DFT results

Within DFT (r2SCAN), the fcc Ir Σ3(111)[1-10] symmetric tilt GB (coherent twin) with Zn solute (areal solute density 1.3 atoms/nm²) (remark: this method missed its lab check) is found to have a segregation energy at the most favorable segregation site, referenced to the lowest-energy bulk Ir site (negative means segregation is favorable) of -0.20 eV.